Computed values

With r²SCAN+rVV10 with HSE06 band edges, we obtain for MoS$_2$/WSe$_2$ bilayer a CBM of MoS$_2$ relative to WSe$_2$ of -0.633 eV.
With r²SCAN+rVV10 with HSE06 band edges, we obtain for Mo$_x$W$_{1-x}$Te$_2$ (x = 0.5)/PtSe$_2$ bilayer a CBM of Mo$_{0.5}$W$_{0.5}$Te$_2$ relative to PtSe$_2$ of 0.327 eV.
With r²SCAN+rVV10 with HSE06 band edges, we obtain for Mo$_x$W$_{1-x}$Se$_2$ (x = 0.75)/ZrS$_2$ bilayer a CBM of Mo$_{0.75}$W$_{0.25}$Se$_2$ relative to ZrS$_2$ of 1.193 eV.
Calculations on WTeSe/Mo$_x$W$_{1-x}$Se$_2$ (x = 0.25) bilayer with r²SCAN+rVV10 with HSE06 band edges yield a CBM of WTeSe relative to Mo$_{0.25}$W$_{0.75}$Se$_2$ of -0.293 eV.
With r²SCAN+rVV10 with HSE06 band edges, we obtain for Cu$_2$WS$_4$/phosphorene bilayer a CBM of Cu$_2$WS$_4$ relative to phosphorene of -0.016 eV.
With r²SCAN+rVV10 with HSE06 band edges, we obtain for Mo0.25W0.75S2 on In2Se3-oct a CBM of Mo$_{0.25}$W$_{0.75}$S$_2$ relative to In$_2$Se$_3$-oct of 1.351 eV.
Calculations on antimonene/HgI$_2$ bilayer with r²SCAN+rVV10 with HSE06 band edges yield a CBM of antimonene relative to HgI$_2$ of 0.367 eV.
With r²SCAN+rVV10 with HSE06 band edges, we obtain for In2Se3-tet/PtTeS bilayer (remark: unreliable, as it has next to no gap) a CBM of In$_2$Se$_3$-tet relative to PtTeS of 1.108 eV.